Calculated properties

| Formula | Symmetry | System | Functional | Remark | Result |
|---|---|---|---|---|---|
| Si | Fd-3m | As on Si's site at the 30° Shockley partial, Burgers vector 1/6⟨112⟩, line along ⟨110⟩, glide plane (111), core structure: glide set, with its core atoms paired along the line, one defect per 15.4 Å of line | r2SCAN meta-GGA | - | shortest interatomic distance to As at the core in charge state +1 2.37 angstrom; q_Löwdin(As) at the dislocation core, defect charge q = +1 0.06 e; distance from the dislocation core center to the most stable site, q = +1 4.1 angstrom; excess Voronoi volume of its most stable site in the clean dislocation core, for charge state +1 -5.0 % |
| gaseous CuCl(OH)⁺ | - | triplet, cation of: chloro(hydroxo)copper | ωB97X-D3(BJ) | a ground state's spin is unsure | copper–chlorine distance 2.076 angstrom; copper–oxygen distance 1.821 angstrom; θ(Cl–Cu–O) 173 ° |
| alpha-aluminium oxide | R-3c, rhombohedral | N_O–C_O complex, charge 0, spin 1/2, about C1 symmetry, nucleus: Al with 5 O at 1.84 to 2.01 Å and 1 N at 1.92 Å, 2.81 Å from the atom with the most spin | HSE06 hybrid DFT | the isotropic part lacks core polarization | ²⁷Al principal hyperfine constant A_ii (smallest in magnitude) 58.3 MHz; intermediate-magnitude principal value of the ²⁷Al hyperfine tensor 59.1 MHz; aluminum-27 A-tensor principal value with the largest magnitude 70.3 MHz |
| baddeleyite (zirconium oxide) | - | H_i–F_O complex, charge +1, spin 1/2, on the O site with 3 Zr at a mean 2.09 Å, about C1 symmetry, nucleus: Zr with 7 O at 2.08 to 2.25 Å, 3.25 Å from the atom with the most spin | PBEsol on HSE06 geometries | hardly checked against measurements for such a metal; this charge is never the stable one; much of the isotropic part may be the PAW potential's error; the isotropic part is numerically unsure by about 3 MHz; the orbital term is left out, and may be large; the isotropic part lacks core polarization | ⁹¹Zr Fermi contact term A_iso 18.5 MHz |
| an adlayer of atomic O on Ru(10-15) | - | 1.35 nm² cell | optB88-vdW//rev-vdW-DF2 | - | integral formation energy per adsorbate at 0.7 nm⁻², referred to gaseous O2 -3.21 eV; integral formation energy per adsorbate at 3.0 nm⁻², referred to gaseous O2 -3.12 eV; integral formation energy per adsorbate at 5.9 nm⁻², referred to gaseous O2 -2.80 eV; integral formation energy per adsorbate at 8.9 nm⁻², referred to gaseous O2 -2.59 eV; integral formation energy per adsorbate at 11.8 nm⁻², referred to gaseous O2 -2.43 eV; integral formation energy per adsorbate at 13.3 nm⁻², referred to gaseous O2 -2.33 eV |
| yttrium-doped zinc blende AlN, 16.7 at.% on the cation sublattice | - | stress-free, one quasi-random Al40Y8N48 cell | r2SCAN+rVV10 | - | crystal volume per cation-sublattice site 22.91 Å3 |
| baddeleyite-type hafnium dioxide | - | Be_Hf, net spin 1 μB at charge -1 and 0 μB at charge -2 | HSE06 hybrid DFT | it has rearranged away from the named sites; one charge is never the lowest (negative U) | mass-weighted atomic displacement between the relaxed -1 and -2 charge states 3.20 amu^½ Å; largest single-atom relaxation between charge states -1 and -2 0.18 angstrom |
| dissociative ionization of gaseous SeF6 into SeF5 + F⁺ + 2 e⁻ by electron impact | - | - | PBE0-D3(BJ)//ωB97X-D3(BJ) | not checked against measurements | 0 K thermochemical threshold energy 20.91 eV |
| Si dangling bond (backed by one Ge, one O and one Si) with added NH2 near the interface of HfO2/SiO2 on Si0.75Ge0.25(001) strained to Si | - | 0.6 Å into the Si0.75Ge0.25 from interface 1, the upper (001) face of Si0.75Ge0.25 against SiO2 | HISS | one site in one model; shallow levels aren't counted; a lower structure may be missing | charge state with the lowest formation energy at every Fermi level in the Si0.75Ge0.25 gap 0.00 e |
| AlN(10-10) surface with one NH2 bonded to each topmost Al atom and one H to each topmost N atom | - | reaction N-AlMe(OiPr)* + N → N-Al(OiPr)(CH2)* + NH (hydrogen abstraction by a radical; following N-H* + AlMe2(OiPr) → N-AlMe(OiPr)* + CH4; the grafted Al is bonded to one N and one NH2 of the surface), 0.93 nm² cell | transition-state theory on HSE06-D3(BJ)//r2SCAN+rVV10 | not checked against measurements; the products lie above the transition state | log10 of the pseudo-first-order rate constant (s⁻¹) for reaction of a free site with the gas at 1 Torr and 100 °C -2.4; log10 of the pseudo-first-order rate constant (s⁻¹) for reaction of a free site with the gas at 1 Torr and 200 °C -0.9; log10 of the pseudo-first-order rate constant (s⁻¹) for reaction of a free site with the gas at 1 Torr and 300 °C 0.1; log10 of the pseudo-first-order rate constant (s⁻¹) for reaction of a free site with the gas at 1 Torr and 400 °C 0.8; lg(k/s⁻¹) for passage over the barrier from the adsorbed state at 100 °C 4.0 |
| PtSn4-type IrSn4 | - | r2SCAN structure, axes c < a < b | r2SCAN+SOC + Boltzmann transport with a constant mean free path | the same calculation in r2SCAN missed its lab check | low-field Hall coefficient R_0 for H ∥ a at T = 295 K 3.45 ×10⁻¹⁰ m³/C; low-field Hall coefficient R_0 for H ∥ b at T = 295 K 3.90 ×10⁻¹⁰ m³/C; ordinary weak-field Hall coefficient at 295 K with the field along the c axis (negative for electron-like carriers) 2.42 ×10⁻¹⁰ m³/C; ordinary R_H at 295 K (low-field limit, directional average, negative if electron-like) 3.26 ×10⁻¹⁰ m³/C |
| single Cr atom on freestanding 1H-WSe2 monolayer with one Se vacancy in the top Se layer | - | - | HSE06+rVV10 on r2SCAN+rVV10 geometries | the same calculation in r2SCAN+rVV10 missed its lab check | E_b at the lowest-energy site, relative to the free atom (positive = bound) 2.73 eV; energy of the transition state for crossing the sheet, with the free atom as zero 1.04 eV; energy at the global minimum site vs. adatom on the pristine sheet -1.97 eV; energy relative to an adatom on the pristine sheet at the transition state for passing through 1.80 eV |
| rhombohedral lithium metaniobate | R3c, rhombohedral | Ni_Li | r2SCAN with HSE06 band edges | a further charge may be stable; this method missed its lab check | highest thermodynamically stable charge state 3 e; lowest stable charge state -1 e |
| one oxygen atom incorporated on the cobalt sublattice of CoSi at 3.0 Å below the Co/Si-terminated (100) face | - | O relaxes off the site | RPBE on rescaled rev-vdW-DF2 geometries | the same calculation in rev-vdW-DF2 missed its lab check on pure metals; run without spin, though it may be magnetic | E_segr from a like site at 4.3 Å depth to this site (negative if exothermic) -0.39 eV |
| heavily sulfur-doped InP (F-43m, 1.2×10²¹ dopant atoms/cm³ on 6.25% of the phosphorus sites) | - | periodic array of neutral dopants, at the undoped r2SCAN+rVV10 lattice, no spin-orbit coupling | LAK on r2SCAN geometries | the same calculation in HSE06 missed its lab check; the sampled k-points may miss some valleys | blue shift of the absorption edge of the undoped host at the same electron concentration in jellium 0.997 eV; conductivity effective mass of the undoped host with an equal electron concentration in jellium 0.326 m_e; unscreened ħω_p (undoped host, same electron count, jellium background) 2.28 eV |
| dissociative ionization of gaseous OsOF2 into OsOF + F⁺ + 2 e⁻ by electron impact | - | - | PBE0-D3(BJ)//ωB97X-D3(BJ) | not checked against measurements | 0 K thermochemical threshold energy 22.20 eV |
| a single Rh adatom on Cu(100) | - | - | GGA-PBEsol | the same calculation in r2SCAN+rVV10 missed its lab check on metal adatoms | energy of adsorption from the free atom (negative for stable adsorption) -4.863 eV |
| gas-phase dissociation InMe2(nPr)⁻ → InMe(nPr)⁻ + CH3 | - | - | ωB97M-V//ωB97X-D3(BJ) | not checked against measurements | reaction energy for dissociation at 0 K 1.74 eV |
| a-InGaZnO (In:Ga:Zn = 3:1:2) | - | In atom (bonded to 5 O; 2.41 Å from the defect) at an O vacancy (charge +2; the missing O was bonded to 1 In, 1 Ga and 2 Zn; nearest metals Ga at 1.9 Å, In at 2.4 Å, Zn at 2.4 Å, Zn at 2.9 Å and Zn at 3.0 Å) | r2SCAN meta-GGA | such values missed their lab check, which had only other elements; a learned potential made the glass; includes a lasting rearrangement of the glass | ¹¹⁵In quadrupolar coupling constant C_Q -280 MHz; η_Q 0.88 |
| the gas-phase dissociative electron attachment e⁻ + GeFBr3 → GeBr3 + F⁻ | - | - | B2GP-PLYP-D3(BJ)//ωB97X-D3(BJ) | not checked against measurements | 0 K thermochemical threshold energy 1.57 eV |
| orthorhombic Hf0.5Zr0.5O2(100) on amorphous SiO2 | - | Hf atom (bonded to 7 O at 2.04 to 2.29 Å; 2.5 Å from the defect's centre; 1.4 Å into the orthorhombic Hf0.5Zr0.5O2 from the interface) at an O vacancy (charge +2; 0.7 Å into the amorphous SiO2 from the interface) in a stack | HSE06 ΔSCF | atoms' shifts narrowly missed their lab check; one small model of the interface; the alloy is an ordered stand-in; atoms move off their sites; the frozen core made Hf's shifts 21% too large in test molecules | Hf 4f CLS vs. the same atom with the defect absent 0.32 eV |
| the reaction AlH3(N(CH3)3)* → AlH3* + N(CH3)3* on Rh(111) | - | - | harmonic transition-state theory on r2SCAN+rVV10//rev-vdW-DF2 | the same calculation in rev-vdW-DF2 missed its lab check on barriers; it probably has a faster way to split; the slab's lower magnetic state isn't used | log10(k_f/s⁻¹) at 200 °C -2.9; log10(k_f/s⁻¹) at 300 °C -0.1; log10(k_f/s⁻¹) at 400 °C 1.9; log10 k_b (s⁻¹ per site, unit coverages) at 300 °C 3.0; common logarithm of the reaction probability per molecule striking the surface from the gas at 300 °C 0.0 |
| amorphous WO3 with 4.1 OH per nm² (a model of tungsten's native oxide) versus amorphous SiO2 with 4.1 OH per nm² | - | initial uptake of MoCl5 after the inhibitor (dimethylamino)trimethylsilane (100 Pa; a layer with a one-molecule gap in each cell wherever it stays), precursor at 10 Pa | transition-state theory on r2SCAN+rVV10 (no better than guessing on published processes) | this method missed its lab check on sticking probabilities; first steps on ideal surfaces, not a film's selectivity; one patch of a glass that a learned potential made; the limits are for a further step that takes 1 s or no time; the slab has a lower form; this approach missed its lab check on selectivity; uptake on oxidised W is rough | lower limit of log10 of the uptake rate on oxidised W over that on SiO2 at 250 °C -2.3; upper bound of the log10 uptake-rate ratio of oxidised W to SiO2 at 250 °C 5.9 |
| monoclinic InGaZnO4 (indium gallium zinc oxide) | P2/m, monoclinic | O_i–W_In complex, Ga and Zn ordered in rows, charge +1, on the In site with 6 O at 2.17 to 2.23 Å, atom: W with 7 O at 1.82 to 2.18 Å, part of the defect | r2SCAN meta-GGA | - | net Bader charge on W in the ground state 3.02 e |